Crystal	System	Theory	Remark	Valence band maximum below the vacuum level [eV]
NbAlAs₂Br₂	free-standing 2D crystal, both in-plane lattice constants changed by +0.8%	PBE	doubtful	5.55
MgO	sheet	PBEsol	-	5.28